Computed values

RuO4 adsorbed on Ru(0001), with a full layer of H in fcc hollows, coverage 0.99 per nm², intact by r2SCAN+rVV10 (remark: at best metastable, as a reacted form is lower in r2SCAN+rVV10) => adsorbate charge state from Bader charge analysis (net charge, electron gain negative) -0.73 e, change in work function on adsorption (ΔΦ) 0.83 eV
2,2,6,6-tetramethyl-3,5-heptanedione (enol) adsorbed on dried amorphous SiO2, with strained, exposed Si and 1.4 free OH per nm², molecularly adsorbed at 0.34 per nm² by r2SCAN+rVV10 (remark: one small patch, and a learned potential made the glass; the surface is metastable, as it has a lower form) => adsorbate charge state from Bader charge analysis (net charge, electron gain negative) 0.02 e, ΔE_vac on adsorption -0.51 eV
CH* on C-precovered Ir(111), 3.9 C nm⁻², lateral cell area: 1.03 nm² by rev-vdW-DF2 (remark: the search may have missed a lower arrangement of the layer) => sum of net atomic Bader charges over the adsorbate -0.27 e, ΔΦ_ads -0.23 eV, highest harmonic vibrational frequency of the adsorbate 3033 cm^-1
Mo(CH2CHCH2)Cp adsorbed on Mo(321) by rev-vdW-DF2 => sum of net atomic Bader charges over the adsorbate -1.59 e, work function change upon adsorption at one adsorbate per 1.11 nm² -0.62 eV, highest harmonic vibrational frequency of the adsorbate 3061 cm^-1
Rh(acac)(CO)2 adsorbed on Rh(111) precovered with 3.8 NH per nm², 1.57 nm² cell, acac: acetylacetonate by rev-vdW-DF2 => sum of net atomic Bader charges over the adsorbate -0.46 e, ΔΦ_ads 0.05 eV, highest harmonic vibrational frequency of the adsorbate 3039 cm^-1
NH adsorbed on Si-terminated C49-TiSi2(021) (axes a < c < b) by rev-vdW-DF2 => sum of net atomic Bader charges over the adsorbate -1.29 e, work function change upon adsorption at one adsorbate per 1.36 nm² -0.18 eV, highest harmonic vibrational frequency of the adsorbate 3432 cm^-1
Ti(NH₂)(HI)I adsorbed on the N/Ti-terminated TiN(100) surface by rev-vdW-DF2 (remark: some starts fell apart, so it may be short-lived) => sum of net atomic Bader charges over the adsorbate -0.13 e, work function change upon adsorption at one adsorbate per 1.07 nm² 0.56 eV, highest harmonic vibrational frequency of the adsorbate 3442 cm^-1
H₂ adsorbed on silicon (100)-(2×1) terminated with one F per dimer atom, molecularly adsorbed at 0.85 per nm² by r2SCAN+rVV10 => adsorbate charge state from Bader charge analysis (net charge, electron gain negative) 0.01 e, ΔE_vac on adsorption -0.03 eV